Cd8Hg3Se4TcTe8 in Cm
functional: r2SCAN+rVV10
density: 6.26 g/cm³
energy above competing phases: 124 meV/atom
cohesive energy: 2.44 eV/atom

Ge2Sc in Fddd
functional: r²SCAN
density: 5.76 g/cm³
energy above competing phases: 178 meV/atom
cohesive energy: 4.35 eV/atom
states at Fermi level: 0.65 per eV per atom

As6Sn5 in R3m
functional: r²SCAN
density: 6.26 g/cm³
energy above competing phases: 66 meV/atom
cohesive energy: 3.05 eV/atom
states at Fermi level: 0.18 per eV per atom

Cs7Ir6LaO21 in P63/mmc
functional: GGA-PBEsol
density: 7.03 g/cm³
energy above competing phases: -13 meV/atom